Crystal & Symmetry & System & Method & Remark & Result & observed \\
\hline
LaLi$_{6}$Sb$_{3}$ & R$\bar{3}$m, rhombohedral & - & DFT-r2SCAN & - & average volume per atom 21.0 Å³ per atom & - \\
Re$_{7}$Pa$_{4}$Ge$_{6}$ & Im$\bar{3}$m, cubic & - & DFT-r2SCAN & - & shear elastic modulus 97 GPa; modulus of elasticity in tension 252 GPa & - \\
TaAu$_{3}$Zn$_{2}$O$_{6}$ & C2/m, monoclinic & - & DFT-r2SCAN & - & crystal density 10.62 g/cc; ΔE vs. competing phases 85 meV atom⁻¹; atomisation energy per atom 4.60 eV/atom & - \\
ZnThSe3 & Cmcm & neutral vacant Se site (VSe) & DFT-r2SCAN & - & vacancy-induced Δμ$_{tot}$ 0.00 Bohr magnetons & - \\
SnCaTe$_{2}$ & P4/mmm, tetragonal & - & r2SCAN+rVV10 & - & net spin moment 0.00 μB/atom & - \\
Ca$_{6}$Te$_{2}$O$_{13}$ & P1, triclinic & - & DFT-HSE06 & - & computed smallest valence-to-conduction band separation at the same k-point 4.67 eV; computed SOC-corrected band gap 4.52 eV & - \\
Bi$_{2}$CaO$_{6}$ & P321, trigonal & - & DFT-r2SCAN & - & bulk modulus B 108 GPa & - \\
MoPoTe & P6$_{3}$mc, hexagonal & - & optB86b-vdW & with spin-orbit coupling & ΔE vs. competing phases 99 meV atom⁻¹ & - \\
NiSi & Cmcm & - & DFT-r2SCAN & - & ΔE$_{f}$ -0.29 eV/atom & NiSi (Pnma): formation enthalpy = -83.9 kJ/mol, or -0.435 eV/atom (298 K) \\
PdNi$_{7}$Si$_{8}$ & P$\bar{1}$, triclinic & - & DFT-r2SCAN & - & ΔE$_{f}$ -0.46 eV/atom & - \\
CaY4N4 & P2/m & - & DFT-PBEsol & the magnetic order is undecided & net spin moment 0.06 μB/atom & - \\
Zr4CuAl7 & P2/m & - & DFT-r2SCAN & - & ΔE$_{f}$ -0.60 eV/atom & - \\
Tl$_{3}$InS$_{4}$O$_{16}$F$_{4}$ & P$\bar{1}$, triclinic & - & DFT-HSE06 & - & computed energy gap 3.90 eV & - \\
AlGaSc$_{2}$S$_{6}$ & R3m, rhombohedral & Hf dopant on a Sc site & the study of a defect in HSE06 (with r2SCAN+rVV10's lattice and size correction) & - & HSE06 hafnium donor ionization energy 0.08 eV; HSE06 depth of the defect's deepest level from the nearer band edge 0.08 eV & - \\
V2O5 & Cc & - & r2SCAN+U & - & ΔE$_{f}$ -2.28 eV/atom & V2O5 (Pmmn): formation enthalpy = -373 kcal/mol (298 K) \\
Sr4La2Bi2Mg3NiTa2Sb2O24 & P-1 & (011) surface, against: InP & HSE06, as a correction to r2SCAN & from the mean of two faces 1.0 eV apart; about 1.5 eV more on a face of like energy & HSE06 depth of the valence band maximum below the vacuum level 5.39 eV; electron affinity (EA) from the HSE06 hybrid functional 0.60 eV & - \\